First-principles data

When a Zn atom (bonded to 4 O; 3.31 Å from the defect) at interstitial H (charge -1; as H on metal; nearest metals Zn at 1.6 Å, Zn at 1.8 Å, Zn at 2.2 Å, Zn at 3.3 Å and Zn at 3.3 Å) in amorphous oxide of In and Zn in the atomic ratio 1:5 is calculated with HSE06 on r2SCAN geometries (remark: such values missed their lab check; a learned potential made the glass; usually not the lowest form at this charge; includes a lasting rearrangement of the glass), the C_Q (e²qQ/h) of ⁶⁷Zn is -27.9 MHz.

When the nitrogen-calcium pair (NO–CaGa) in monoclinic gallium sesquioxide (charge +3, spin 1/2, on the O site with 3 Ga at a mean 1.91 Å and the Ga site with 6 O at a mean 2.00 Å, about C1 symmetry, nucleus: Ga with 4 O at 1.77 to 2.02 Å, 2.6 Å from the atom with the most spin) is calculated with PBEsol on HSE06 geometries, the ⁶⁹Ga quadrupolar coupling constant C$_Q$ is 55.1 MHz and the net unpaired spin inside the atomic Voronoi polyhedron is 0.017 electrons.

We ran r2SCAN+rVV10 on the reaction Si-O + NH3 → Si-NH2 + H-O of one molecule with one Si-O bond in glassy ZrSiO$_4$ (product, representative 1.64 Å bond, attacked Si with 4 O neighbours, leaving O with 1 Si + 2 Zr neighbours at 113° and 132° to the bond) (remark: a learned potential made the glass; other bonds change too) and found that its d(Si–O) between the attacked and leaving atoms is 2.50 Å, its d(Si–N) between the attacked atom and the N from the molecule is 1.89 Å, its distance d(N–H) between the molecule's N and the H being transferred is 3.79 Å and its interatomic distance between the departing O and the migrating H is 0.97 Å.

When Sc solute in nickel disilicide (#225) (chemical potentials bounded by the elemental phases or spontaneous vacancy formation, competing compounds not considered) is calculated with RPBE on r2SCAN geometries (remark: the same calculation in r2SCAN missed its lab check; this route is in doubt), the Ni-rich equilibrium activation enthalpy of diffusion via V_Ni, with its most stable site as the zero of energy is 7.52 eV and the activation energy for Ni-vacancy-mediated diffusion at equilibrium under Si-rich conditions, referenced to the most stable site is 5.17 eV.

When the recoil ejection of Hf from the surface of rearranged form of bare monoclinic HfO2(001), then modified (O replaced by S: 0.9 per nm²) (kick along the outward normal to the Hf atom, which has 5 Hf-O and 1 Hf-S bonds to the surface and lies 0.88 Å below the highest atom, 1.06 nm² cell at 0 K) is calculated with r2SCAN+rVV10 on r2SCAN geometries (remark: not checked against measurements), the neutral Hf removal energy at frozen geometry is 23.50 eV.

We ran harmonic transition-state theory on RPBE//rev-vdW-DF2 on the reaction Ru(cyclo[CH2CHCHCHCHCH])* → Ru* + cyclo[CH2CHCHCHCHCH]* on Ru(0001) precovered with 3.9 CO per nm² (slab cell with a surface area of 1.02 nm²) (remark: DFT didn't follow the whole path) and found that its 200 °C forward rate constant, log10(k/s⁻¹) is -5.1, its 300 °C forward rate constant, log10(k/s⁻¹) is -2.2, its 400 °C forward rate constant, log10(k/s⁻¹) is -0.1 and its common logarithm of the rate constant of the back reaction in s⁻¹ per site, at 300 °C and unit coverages is 1.5.

When an ordered monolayer of the aminosilane C10H12F5NSi (O-H* + R-SiMe2(NMe2) → O-SiMe2R* + HNMe2, R = pentafluorophenyl) on OH-saturated 4H-SiC(0001), each outermost Si carrying one OH (packing density 3.05 molecules/nm², 2 per supercell) is calculated with r2SCAN+rVV10 on rev-vdW-DF2 geometries (remark: not checked against measurements; on the hexagonally stacked one of this polytype's two terraces), the energy change per molecule on reaction of the gas with the uncoated surface (negative if energy is released) is 0.26 eV.

We ran GGA-PBEsol on As on Ge's site next to interstitial O in diamond-cubic Ge (Fd-3m) (at the measured lattice, charge +1, C1 symmetry) and found that its mean bond length d_O–Ge from the defect O to its 2 nearest Ge atoms (64-atom host supercell, 1×1×1 k-mesh) is 1.784 Å.

When the F-43m GaP host with selenium incorporated at 1.56% of the phosphorus lattice positions (3.9×10²⁰ cm⁻³) (periodic neutral impurities, r2SCAN lattice of the undoped host) is calculated with r²SCAN (remark: the same calculation in HSE06 missed its lab check), the change in the electron optical mass on including SOC (rigid bands of the undoped host filled with as many electrons) is 0.0 %.

We ran r2SCAN on HSE06 geometries on Os on Zr's site in monoclinic ZrO2 (P21/c) (charge 0, spin 1, about C1 symmetry, nucleus: O with 1 Os at 1.92 Å and 2 Zr at 2.08 to 2.22 Å, 1.92 Å from the atom with the most spin) (remark: in a test radical the isotropic part was over 25% off the all-electron value) and found that its Fermi contact hyperfine coupling a$_{iso}$ of ¹⁷O is -11.6 MHz and its A$_{dip}$(¹⁷O) (A∥ = A$_{iso}$ + 2A_dip) is 6.06 MHz.

When the reaction SiH3Cl* → SiH2Cl* + H* on Co/Si-terminated CoSi(100) precovered with 3.2 Me-amd per nm² (1.56 nm² cell, Me-amd: N,N'-dimethylacetamidinate) is calculated with optB88-vdW//rev-vdW-DF2 (remark: not checked against measurements; the surface itself rearranges; the layer rearranges into a higher form than its reference, and a lower one may exist; it may split as it lands; the layer rearranges into a lower form than its reference; the layer has a lower arrangement that the search missed), the energy of reaction with all species adsorbed separately is -0.53 eV.

We ran r2SCAN-D4/SMD//B3LYP-D4 on Si–H bond cleavage in Si(SiH$_3$)$_3$-H (Si cluster model) by H2O in aqueous solution (in water alone, 1 additional explicit solvent water, direct route with no adduct) (remark: this method missed its lab check) and found that its G$_{rel}$ of the reactant complex (RC) at 25 °C, with the infinitely separated reactants set to zero is 20.1 kJ mol⁻¹, its free energy change at 25 °C from the separate reactants to the transition state for Si-O bond making, Si-H bond breaking and 2 H transfers is 154.4 kJ mol⁻¹ and its ΔG$_{PC}$ relative to isolated reactants (T = 25 °C) is -23.6 kJ mol⁻¹.

When AlCpI2 adsorbed on Al-terminated NiAl(100) is calculated with detailed balance with unit sticking on RPBE//rev-vdW-DF2 (remark: the same calculation in rev-vdW-DF2 missed its lab check on binding energies; an adsorbate's ring lies on the surface, and has nearly left its metal), the common logarithm of the desorption rate coefficient k$_{des}$ in s⁻¹ at 200 °C is 0.3, the common logarithm of the desorption rate coefficient k$_{des}$ in s⁻¹ at 300 °C is 3.7 and the common logarithm of the desorption rate coefficient k$_{des}$ in s⁻¹ at 400 °C is 6.0.

We ran r²SCAN on substitutional strontium on the hafnium site (SrHf) in hafnium zirconate (#65) and found that its number of unpaired electrons in the -1 charge state is 1 and its number of unpaired electrons in the -2 charge state is 0.0.

When the recoil ejection of MoCl5 from the surface of monolayer MoS$_2$ with 8.6 Cl per nm² added (MoCl$_5$ launched as a whole along the outward normal, its Mo having 1 bond to surface S and lying 1.66 Å below the outermost atom, 1.40 nm² surface cell, T = 0 K) is calculated with r²SCAN (remark: not checked against measurements), the single-point removal energy of neutral MoCl$_5$ with no geometry optimization is 1.79 eV.

We ran rev-vdW-DF2 on an adlayer of Al(CH3) on Al-terminated D023-ZrAl3(110) (1.47 nm² cell) (remark: lies above a mixture of thinner and denser layers in rev-vdW-DF2) and found that its Φ at 2.7 adsorbates per nm² is 4.25 eV and its mean atoms-in-molecules (Bader) net charge per adsorbate at 2.7 per square nanometre is -0.02 e.